DFT results

rev-vdW-DF2//r²SCAN+rVV10 predicts that the reaction O-H* + O-Sn(NMe2)3* → (O)2Sn(NMe2)2* + HNMe2 (later ligand exchange; following O-H* + Sn(NMe2)4 → O-Sn(NMe2)3* + HNMe2; the grafted Sn is bonded to two O and one OH of the surface) on hydroxylated monoclinic HfO2(001), with 7.6 bridging OH per nm² (1.06 nm² cell) (remark: r2SCAN+rVV10 missed its lab check on barriers) has an activation energy of 0.37 eV, a reverse barrier from the adsorbed products of 1.06 eV and a largest energy rise from any state to any later state along the reaction coordinate, including product desorption of 1.08 eV. r²SCAN on r²SCAN+rVV10 geometries predicts that an O atom (in C4H10GaO3; bonded to 2 O) of the adsorbed product of the step O-GaEt2* + O3 → O-GaEt(OOOEt)* (earlier: GaEt3 binds at O-H and loses Et as C2H6) on α-cristobalite SiO2(101) surface with 4.9 single silanol groups per nm² (coverage 0.61 per nm²) (remark: the product may have lower forms) has an O Bader charge (ground state) of -0.07 e.